DFT results

At the scalar-relativistic r2SCAN level, an isolated system of one neutral sodium atom and one neutral yttrium atom (lowest electronic state found, the interaction energy over the bare nuclei's repulsion) (remark: not checked against measurements) shows a screening function Φ(R = 0.2 Å) of 0.265, a screening function Φ(R = 0.25 Å) of 0.207, a screening function Φ(R = 0.3 Å) of 0.162, a screening function Φ(R = 0.35 Å) of 0.129, a screening function Φ(R = 0.4 Å) of 0.105 and a screening function Φ(R = 0.45 Å) of 0.0868. According to scalar-relativistic r2SCAN, an isolated pair of neutral Cl and W atoms (lowest electronic state found, the interaction energy over the bare nuclei's repulsion) (remark: not checked against measurements; lacks spin-orbit coupling, which matters here) has a screening function Φ(R = 1.6 Å) of 0.000514, a screening function Φ(R = 1.8 Å) of -6.88e-05 and a screening function Φ(R = 2 Å) of -0.000375.